NbNi2 (P6/mmm), at 12 GPa; rSCAN; density of states within about 0.2 eV of the Fermi level: 1.217 states/eV per atom; mean Fermi velocity: 3.509 10⁵ m/s